{"formula": "Ba₆PtAs₂", "sg": "#2", "case": "palladium substitutional on platinum, 1 in 4", "xc": "GGA-PBEsol", "substitution energy [eV]": 0.64}
{"formula": "Y₈SiSe₃S₄", "sg": "#166", "case": "chlorine substitutional on selenium, 1 in 6", "xc": "DFT-LDA", "remark": "doubtful: it includes the strain energy of another functional's geometry", "substitution energy [eV]": 0.58}
{"formula": "Hg₂As₃Br", "sg": "#15", "case": "aluminum substitutional on mercury, 1 in 12", "xc": "PET-OMat-S (machine-learned potential)", "substitution energy [eV]": -1.12}
{"formula": "Bi2Sb4STe8", "sg": "P1", "case": "In substituting for Bi (next to 2 S and 4 Te), 1 in 4", "xc": "r²SCAN+D3(BJ)", "substitution energy [eV]": -0.38}
{"formula": "α-molybdenum diboride", "case": "selenium substitutional on boron, 1 in 16", "xc": "PET-MAD-S 1.6 (machine-learned potential)", "substitution energy [eV]": 4.59}
{"formula": "HfTaSe₂Te₂", "sg": "#10", "case": "bismuth substitutional on hafnium, 1 in 4", "xc": "HSE06+D3(BJ)", "remark": "doubtful: it includes the strain energy of another functional's geometry", "substitution energy [eV]": 3.64}
{"formula": "L12 Ni3Sn", "sg": "Pm-3m", "case": "Y substituting for Sn, 1 in 8", "xc": "GGA-PBEsol", "substitution energy [eV]": 0.18}
{"formula": "double perovskite lanthanum zinc titanate", "case": "chlorine substitutional on oxygen (site 3 of 3), 1 in 24", "xc": "MS0", "remark": "doubtful: it includes the strain energy of another functional's geometry", "substitution energy [eV]": 4.36}
{"formula": "In₂Ga₃Al₃P₈", "sg": "#6", "case": "lead substitutional on aluminum (site 2 of 3), 1 in 6", "xc": "HSE", "remark": "doubtful: it includes the strain energy of another functional's geometry", "substitution energy [eV]": 2.78}
{"formula": "Ti6ZnBi", "sg": "P-6m2", "case": "Pb substituting for Bi, 1 in 6", "xc": "N12", "remark": "doubtful: it includes the strain energy of another functional's geometry", "substitution energy [eV]": 0.38}
{"formula": "CaPd₃Si₂", "sg": "#44", "case": "arsenic substitutional on silicon (site 2 of 2), 1 in 12", "xc": "MACE-MPA-0 (machine-learned potential)", "substitution energy [eV]": 0.43}
{"formula": "BaIrNiZn", "sg": "#160", "case": "magnesium substitutional on zinc, 1 in 8", "xc": "PET-OMAD-S (machine-learned potential)", "substitution energy [eV]": 0.59}